Computed values

1. MoS2, neutral Mo-on-S antisite in a sheet, 36-atom simulation cell: GGA-PBE height between the outermost atoms 3.536 Å, mean outward shift of the defect site's first shell of neighbours 0.034 Å, largest shift of a host atom 0.120 Å
2. rutile-type NiF2, (001) slab, 6.1 Å slab: GGA-PBEsol (remark: doubtful) mean distance to the nearest neighbour 1.860 Å, distance between the film's outermost nuclei 4.449 Å, shortest distance between two atoms 1.831 Å
3. B27 TiSi, (100) slab, 9.8 Å slab: DFT-LDA density of states within about 0.2 eV of the Fermi level 0.596 states/eV per atom
4. tetragonal Rb4SrMgZn2F12 (I4/mmm, #139): revPBE+D3(BJ) (remark: doubtful: it includes the strain energy of another functional's geometry) energy of mixing from Rb2MgZnF6 and Rb2SrZnF6 in the P4/mmm structure -15.97 meV/atom